{"formula": "ScSbO4", "sg": "I41md, #109", "case": "neutral antimony vacancy defect (Vac_{Sb}), 24-atom cell", "xc": "HSE06", "theoretical energy gap between occupied and unoccupied states [eV]": 1.582, "net spin magnetisation per cell [μB]": 5, "maximum local spin moment [μB]": 0.756}
{"formula": "kesterite-type Cu2ZnGeTe4", "case": "substitutional lead impurity at the germanium site (Pb_{Ge}), 1 in 4", "xc": "HSE06", "theoretical energy gap between occupied and unoccupied states [eV]": 0.396}
{"formula": "SnSi2Ge3", "sg": "P63mc", "case": "neutral Ge vacancy (next to 4 Si), 36-atom cell", "xc": "HSE06", "remark": "doubtful: the moment doesn't fit the electron count, so bands are partly filled on this k-mesh", "theoretical energy gap between occupied and unoccupied states [eV]": 0.000, "net spin magnetisation per cell [μB]": 1, "maximum local spin moment [μB]": 0.130}
{"formula": "Pb4Sn3S7", "sg": "Cm", "case": "I substituting for S (site 2 of 7), 1 in 21", "xc": "LDA", "theoretical energy gap between occupied and unoccupied states [eV]": 0.000}
{"formula": "tetragonal copper cadmium germanium selenide", "xc": "HISS", "theoretical energy gap between occupied and unoccupied states [eV]": 1.463}
{"formula": "Ga7AlP2Sb6", "sg": "R3m, #160", "case": "substitutional tin impurity at the gallium site (Sn_{Ga}) (site 1 of 7), 14.3% Sn", "xc": "HSE06", "theoretical energy gap between occupied and unoccupied states [eV]": 0.000}
{"formula": "Rb4AuI2Cl", "sg": "P2/m, #10", "case": "substitutional selenium impurity at the chlorine site (Se_{Cl}), 1 in 4", "xc": "revM11", "theoretical energy gap between occupied and unoccupied states [eV]": 6.491, "net spin magnetisation per cell [μB]": 1}
{"formula": "SnGe2C", "sg": "P-6m2, #187", "case": "neutral interstitial carbon (C_{i}), 32-atom cell", "xc": "HISS", "theoretical energy gap between occupied and unoccupied states [eV]": 0.000}
{"formula": "MgGa2SnN4", "sg": "I-42m, #121", "case": "substitutional indium impurity at the tin site (In_{Sn}), 1 in 4", "xc": "HSE06", "theoretical energy gap between occupied and unoccupied states [eV]": 0.000, "maximum local spin moment [μB]": 0.181}
{"formula": "CaCuBi", "sg": "P31m, #157", "case": "neutral calcium vacancy defect (Vac_{Ca}), 27-atom cell", "xc": "r2SCAN", "theoretical energy gap between occupied and unoccupied states [eV]": 0.000}
{"formula": "In3AsSb2", "sg": "P3m1, #156", "case": "neutral antimony vacancy defect (Vac_{Sb}) (site 2 of 4), 36-atom cell", "xc": "PBEsol+D3", "theoretical energy gap between occupied and unoccupied states [eV]": 0.000}
{"formula": "gallia", "sg": "R3m, #160", "case": "neutral oxygen vacancy defect (Vac_{O}) (site 3 of 3), 35-atom cell", "xc": "GW (G0W0 from r2SCAN)", "theoretical energy gap between occupied and unoccupied states [eV]": 2.077}
{"formula": "CdZn3Te4", "sg": "P-4m2, #115", "case": "neutral cadmium vacancy defect (Vac_{Cd}), 32-atom cell", "xc": "HSE06", "theoretical energy gap between occupied and unoccupied states [eV]": 0.000}
{"formula": "Hf2SeTe3", "sg": "P-3m1, #164", "case": "substitutional antimony impurity at the selenium site (Sb_{Se}), 1 in 6", "xc": "LDA", "theoretical energy gap between occupied and unoccupied states [eV]": 0.000}
{"formula": "zirconium monosulfide", "sg": "I41md, #109", "case": "substitutional tungsten impurity at the zirconium site (W_{Zr}), 1 in 18", "xc": "MS1", "theoretical energy gap between occupied and unoccupied states [eV]": 0.000}
{"formula": "SnSi4", "sg": "Cm", "xc": "vdW-DF3-opt1", "theoretical energy gap between occupied and unoccupied states [eV]": 0.039}
{"formula": "Na2MnGeO4", "sg": "Pc, #7", "case": "substitutional iron impurity at the manganese site (Fe_{Mn}), 1 in 4", "xc": "HSE06", "theoretical energy gap between occupied and unoccupied states [eV]": 1.814, "net spin magnetisation per cell [μB]": 19, "maximum local spin moment [μB]": 4.252}
{"formula": "ZrReS4", "case": "neutral rhenium on the zirconium site (Re_{Zr}) in a sheet, 36-atom cell", "xc": "r2SCAN+SOC", "theoretical energy gap between occupied and unoccupied states [eV]": 0.000}
{"formula": "Ag2SnSe3", "sg": "Fdd2", "xc": "PBEsol", "remark": "doubtful: the k-points may have missed a band edge, or a crossing of bands", "theoretical energy gap between occupied and unoccupied states [eV]": 0.040}
{"formula": "Ca6Sn2O", "sg": "P-3m1", "case": "neutral He interstitial, 27-atom cell", "xc": "HISS+SOC", "remark": "doubtful", "theoretical energy gap between occupied and unoccupied states [eV]": 0.192}
{"formula": "Hg3Zn3Se2Te4", "sg": "Pmm2, #25", "case": "substitutional copper impurity at the mercury site (Cu_{Hg}) (site 2 of 3), 1 in 6", "xc": "vdW-DF3-opt1", "theoretical energy gap between occupied and unoccupied states [eV]": 0.000}
{"formula": "PbSnSe2", "sg": "P4/nmm, #129", "case": "substitutional chlorine impurity at the selenium site (Cl_{Se}) (next to 1 Pb and 5 Sn), 6.25% Cl", "xc": "HSE06", "theoretical energy gap between occupied and unoccupied states [eV]": 0.000}
{"formula": "Rh2BiTe3", "sg": "P-3, #147", "case": "substitutional selenium impurity at the tellurium site (Se_{Te}), 1 in 18", "xc": "HSE06", "theoretical energy gap between occupied and unoccupied states [eV]": 0.145}
{"formula": "Sn5Ge7Si4", "sg": "P3m1, #156", "xc": "HSE06", "theoretical energy gap between occupied and unoccupied states [eV]": 0.144}